Calculated properties

compound	symmetry	method	result
Pd13B2	P-1, triclinic	DFT-r2SCAN	width of the hyperbolic range of photon energy 0.00 eV; chroma C* 3; lightness L* 82; redness a* 1; yellowness b* 3; least plasma energy over polarisations 4.12 eV
Ga2SiTe	I-42d, tetragonal	a thermal average over PBEsol's bands (fitted to HSE06's, with spin-orbit coupling)	electrons' conductivity mass on HSE06's bands 0.319 mₑ